Computed values

1. tetragonal PbMg2H6 in No. 123: vdW-DF-C09 (remark: doubtful) electron effective mass 0.40 m_e
2. triclinic CaWSeO3 in No. 1: PBEsol electron effective mass 2.22 m_e